Computed values

crystal; symmetry; system; functional; theoretical Eg [eV]
yttrium indium sulfide Y3InS6; Cmc21; -0.75% uniaxial strain along [100]; DFT (PBEsol); 1.81